Simulation summary

Compound & Symmetry & Case & Method & Remark & Result \\
\hline
monoclinic PtNi$_2$ & C2/m & (100)-oriented surface, 15.4 Å film & GGA-PBEsol & - & surface energy σ 2.56 J m-2 \\
tetragonal Ti$_4$TaRu$_5$ & P4/mmm & (110)-oriented surface, 8.7 Å film & GGA-PBEsol & - & mean density of states in a window of roughly ±0.2 eV centred on E$_F$ 0.715 states/eV per atom \\
tetragonal MnIr$_3$Al$_2$ & P4/mmm & tin substitutional on aluminum, 1 in 8 & v2-sregTM & - & mean density of states in a window of roughly ±0.4 eV centred on E$_F$ 0.359 states/eV per atom; cell spin magnetic moment 0.051 Bohr magnetons; largest local magnetic moment (spin contribution) 3.731 Bohr magnetons \\
MgAg3Ga3 & R-3 & neutral Mg interstitial, 28-atom cell & GGA-PBEsol & - & mean density of states in a window of roughly ±0.4 eV centred on E$_F$ 0.249 states/eV per atom \\
Hf$_2$In$_5$ & - & (100) slab, about 10 Å thick, with Tl for the outermost In & v2-sregTM & - & computed energy band gap 0.00 eV \\
rhombohedral LaYSbBi & R3m & arsenic substitutional on antimony, 1 in 7 & N12 & doubtful: it includes the strain energy of another functional's geometry & energy of substitution -0.47 eV \\
monoclinic La$_5$Ga$_2$ & C2/c & (001)-oriented surface, 8.7 Å film & HSE & - & mean density of states in a window of roughly ±0.2 eV centred on E$_F$ 0.909 states/eV per atom \\
ScRh3C & Pm-3m & neutral Rh-on-Sc antisite, 35-atom cell & GGA-PBEsol & doubtful: the moment doesn't fit the electron count, so bands are partly filled on this k-mesh & cell spin magnetic moment 3.025 Bohr magnetons; largest local magnetic moment (spin contribution) 1.427 Bohr magnetons \\
cubic MgMnCr$_4$Se$_8$ & F$\bar{4}$3m & neutral vacant chromium site, 28-atom cell & r²SCAN & - & average displacement of first-nearest-neighbor atoms away from the defect site 0.088 Å; maximum host-atom displacement 0.122 Å \\
rhombohedral TlSnBr$_3$ & R3c & cesium substitutional on thallium, 1 in 6 & HSE & - & computed width of the largest electronic gap close to E$_F$ 1.850 eV; computed electronic gap between occupied and empty levels 1.850 eV \\
monoclinic SrWO$_4$ & C2/c & lutetium substitutional on strontium, 1 in 4 & GGA-PBEsol & doubtful: the cell isn't fully relaxed & cell spin magnetic moment 0.708 Bohr magnetons; largest local magnetic moment (spin contribution) 0.194 Bohr magnetons \\
cubic Nb$_4$SbSe$_8$ & F$\bar{4}$3m & (001)-oriented surface, 5.3 Å film & HISS & doubtful: it includes the strain energy of another functional's geometry & surface energy σ 0.24 J m-2 \\
monoclinic CoPd$_4$ & C2/m & - & r2SCAN+rVV10 & doubtful: the cells may be in different spin or electronic states, so their differences needn't come from the stated change & net spin moment 0.67 Bohr magnetons per atom \\
SrTiIr & P4/nmm & (100) surface, 4.3 Å film & PBEsol+DMFT & - & largest lasting magnetic moment of any d shell in the paramagnetic regime 0.192 Bohr magnetons; largest instantaneous d-shell magnetic moment 1.588 Bohr magnetons; mass enhancement m*/m 1.133 \\
orthorhombic Ca$_2$AgIn & Pmma & (001)-oriented surface, 10.5 Å film & GGA-PBEsol & - & surface energy σ 0.78 J m-2 \\
Chevrel phase CaMo$_6$S$_8$ & - & chlorine substitutional on sulfur (next to 1 Ca and 3 Mo), 1 in 16 & HSE & doubtful: it includes the strain energy of another functional's geometry & energy of substitution -0.46 eV \\